DFT results

1. Ti₂ZrMoSe₈, Sb-for-Se substitution (next to 1 Mo and 2 Ti) in a sheet, 1 in every 16 substituted: optPBE-vdW density of states within about 0.4 eV of the Fermi energy 0.411 states/eV per atom, spin polarization P close to the Fermi level 9.35 %, total magnetic moment per cell 2.593 μ_B, maximum spin magnetic moment on a single atom 1.474 μ_B
2. YScPt₂ in P2₁/m, Co-for-Pt substitution (10-fold site), 1 in every 16 substituted: r²SCAN density of states within about 0.4 eV of the Fermi energy 0.529 states/eV per atom
3. Ti₂C in I4₁/amd: HSE12s density of states within about 0.4 eV of the Fermi energy 0.365 states/eV per atom
4. Ti₃Pt₂Si₃ in Cmcm, Ta-for-Ti substitution (15-fold site), 1 in every 18 substituted: HSEsol density of states within about 0.4 eV of the Fermi energy 0.390 states/eV per atom
5. MgIrLi₂ in Fmmm: LDA density of states within about 0.4 eV of the Fermi energy 0.431 states/eV per atom
6. Ba2IrCu in R3m: HSE12 density of states within about 0.4 eV of the Fermi energy 0.490 states/eV per atom
7. hexagonal Co₃N: r²SCAN density of states within about 0.4 eV of the Fermi energy 0.995 states/eV per atom, spin polarization P close to the Fermi level -66.57 %, maximum spin magnetic moment on a single atom 1.308 μ_B
8. WAl₃ in C2/m: optB88-vdW density of states within about 0.4 eV of the Fermi energy 0.182 states/eV per atom